Within r2SCAN, LiCaSbS [P4/nmm, tetragonal] is found to have a crystal density of 3.76 g/cc, an energy relative to the most stable decomposition products of 175 meV/atom, a cohesive energy per atom of 3.59 eV atom⁻¹ and a N(EF) of 0.11 per eV per atom. Within r2SCAN, ZrFe3Co8Al4 [I4/mmm] is found to have a crystal density of 7.28 g/cc, an energy relative to the most stable decomposition products of 47 meV/atom, a cohesive energy per atom of 4.86 eV atom⁻¹ and a N(EF) of 0.22 per eV per atom. Within r2SCAN, monoclinic lutetium(III) oxide (nonmagnetic calculation) is found to have a crystal density of 10.29 g/cc and a cohesive energy per atom of 7.25 eV atom⁻¹. Measurements on Lu2O3 (Ia-3) find a density of 9.42 g/cm³ (theoretical density). CsCe(BO3)(CO3) [Cc, monoclinic] was studied in r²SCAN+rVV10, where its crystal density equals 4.29 g/cc and its cohesive energy per atom equals 6.15 eV atom⁻¹. Within r2SCAN, Cu2SiO3 [I4/mmm, tetragonal] is found to have a crystal density of 3.51 g/cc, an energy relative to the most stable decomposition products of 154 meV/atom and a cohesive energy per atom of 5.11 eV atom⁻¹. Within r2SCAN, AuGe2BO6 [C2] is found to have a crystal density of 5.79 g/cc, an energy relative to the most stable decomposition products of 195 meV/atom and a cohesive energy per atom of 4.99 eV atom⁻¹. Within r2SCAN, Pd3Te2 [R32, rhombohedral] is found to have a crystal density of 8.86 g/cc, an energy relative to the most stable decomposition products of -65 meV/atom, a cohesive energy per atom of 3.77 eV atom⁻¹ and a N(EF) of 0.34 per eV per atom. Experimentally, Pd3Te2 (Rh3Te2 type, Cmcm) has a density of 9.87 g/cm³ (X-ray density, X-ray diffraction). Within r2SCAN, CaMgSc2Ti5V6N15 [C2] is found to have a crystal density of 5.13 g/cc, a cohesive energy per atom of 6.09 eV atom⁻¹ and a N(EF) of 0.167 per eV per atom. Within r²SCAN+rVV10, Pt2O2(SeO3) [P21/m] is found to have a crystal density of 8.86 g/cc, an energy relative to the most stable decomposition products of 84 meV/atom and a cohesive energy per atom of 4.25 eV atom⁻¹. iron sesquioxide [Imma, orthorhombic] was studied in r²SCAN+U, where its crystal density equals 4.82 g/cc and its energy relative to the most stable decomposition products equals 38 meV/atom. In the lab, Fe2O3 (hematite, R-3c) shows a density of 5200 kg/m³ (293 K). Within r²SCAN+rVV10, Ca3IrO5 [Pmma] is found to have a crystal density of 5.16 g/cc, an energy relative to the most stable decomposition products of 51 meV/atom and a cohesive energy per atom of 5.66 eV atom⁻¹. SnSi3 [R-3m, rhombohedral] was studied in r2SCAN, where its crystal density equals 3.58 g/cc, its energy relative to the most stable decomposition products equals 123 meV/atom and its cohesive energy per atom equals 4.19 eV atom⁻¹. GeRu2O7 [C2221] was studied in r²SCAN+rVV10, where its crystal density equals 6.37 g/cc, its energy relative to the most stable decomposition products equals 0 meV/atom, its cohesive energy per atom equals 5.06 eV atom⁻¹ and its N(EF) equals 0.08 per eV per atom. PdTiS2 [P-3m1, trigonal] was studied in r²SCAN+rVV10, where its crystal density equals 5.80 g/cc, its energy relative to the most stable decomposition products equals 56 meV/atom, its cohesive energy per atom equals 5.00 eV atom⁻¹ and its N(EF) equals 0.19 per eV per atom. Co2Pd5AlS2 [I4/mmm, tetragonal] was studied in r2SCAN, where its crystal density equals 8.75 g/cc, its energy relative to the most stable decomposition products equals 117 meV/atom, its cohesive energy per atom equals 4.31 eV atom⁻¹ and its N(EF) equals 0.36 per eV per atom. NiMoO3 [P-1, triclinic] was studied in r²SCAN+U, where its crystal density equals 6.25 g/cc and its energy relative to the most stable decomposition products equals 86 meV/atom.